[DFT-r2SCAN] GeMn2SiY (I4mm): maximum local magnetic moment = 3.36 μB, magnetization = 0.00 T, modulus of the electron spin polarization P(EF) = 0.00 %, FM stabilisation energy against the most favourable competing order = -44 meV per magnetic atom
[DFT-r2SCAN] In12O28RhV3 (P1): maximum local magnetic moment = 0.79 μB, magnetization = 0.00 T, FM stabilisation energy against the most favourable competing order = -4 meV per magnetic atom
[r²SCAN+U+rVV10] NiFeO(PO4) (Pnma): maximum local magnetic moment = 3.89 μB, magnetization = 0.00 T, FM stabilisation energy against the most favourable competing order = -71 meV per magnetic atom
[DFT-r2SCAN] Co3O8Sr2 (R-3m) (remark: the magnetic order is undecided): maximum local magnetic moment = 0.78 μB, magnetization = 0.00 T, FM stabilisation energy against the most favourable competing order = -1 meV per magnetic atom
[DFT-r2SCAN] La2Mn3FeSi4 (P-4m2): maximum local magnetic moment = 3.61 μB, magnetization = 0.18 T, modulus of the electron spin polarization P(EF) = 4 %, FM stabilisation energy against the most favourable competing order = -105 meV per magnetic atom
[DFT-r2SCAN] Fe7N2Pt (P4/mmm): maximum local magnetic moment = 3.07 μB, magnetization = 2.05 T, modulus of the electron spin polarization P(EF) = 55 %, FM stabilisation energy against the most favourable competing order = 29 meV per magnetic atom
[DFT-r2SCAN] Be15CrO16 (Cm) (remark: the magnetic order is undecided): maximum local magnetic moment = 2.93 μB, magnetization = 0.20 T, FM stabilisation energy against the most favourable competing order = -1 meV per magnetic atom
[DFT-r2SCAN] Co2Mg3Nd4 (P2/m) (remark: 4f moments left out; the magnetic order is undecided): maximum local magnetic moment = 1.35 μB, magnetization = 0.00 T, modulus of the electron spin polarization P(EF) = 0.00 %, FM stabilisation energy against the most favourable competing order = -1 meV per magnetic atom